Simulation summary

Compound & System & Functional & Bilayer E$_{bind}$ per unit area [J m-2] \\
\hline
BiSbSe$_{2}$Te & atomically thin sheet, two layers, parallel, Se over Se & rVV10 & 0.238 \\